Computed values

Formula  Case  Method  Remark  Result
bare Mo(110)  surface Mo atom (bonded to 10 Mo, and to 2 C of the adsorbate; 0.1 Å above the adsorbate-free surface's top heavy atom; one of 2 alike) beside intact adsorbed C2H2, coverage 0.89 per nm²  PBEsol ΔSCF on r2SCAN+rVV10 geometries  -  core-level Mo 3d5/2 binding energy (from the Fermi level, calibrated to one measured line) 227.85 eV; core-level Mo 3d5/2 binding-energy shift (relative to the substrate's own line) -0.05 eV
amorphous Al2O3 bearing 7.2 OH groups per square nanometer  Mo atom (bonded to 4 N) of intact adsorbed Mo(NtBu)2(NMe2)2, 0.45 nm⁻² coverage  r2SCAN ΔSCF on r2SCAN+rVV10 geometries  its lab check passed, but had no case like this; one small patch, and a learned potential made the glass; the surface is metastable, as it has a lower form; its calibration, in a metal, may not carry over; at best metastable, as a reacted form is lower; a bond of the surface opens; less sure for a transition metal in a compound  core-level Mo 3d5/2 binding energy (from the vacuum level of the adsorbate-free surface, calibrated to one measured line) 235.87 eV
hydroxylated wurtzite ZnO(0001), with 5.6 bridging OH per nm²  Mo atom (bonded to 6 F, and to O of the surface) of intact adsorbed MoF6, coverage 0.92 per nm²  PBEsol ΔSCF on r2SCAN+rVV10 geometries  its lab check passed, but had no case like this; the slab has an unscreened polarization field; partly dissociated, with a bond stretched by over 18%; the slab's own field lowers the top's lines by roughly 0.2 eV against the substrate's; its calibration, in a metal, may not carry over; a bond of the surface opens; less sure, as electrons probably drifted into a level that the hole pulls down; functionals disagree widely; less sure for a transition metal in a compound  core-level Mo 3d5/2 binding energy (from the vacuum level of the adsorbate-free surface, calibrated to one measured line) 236.33 eV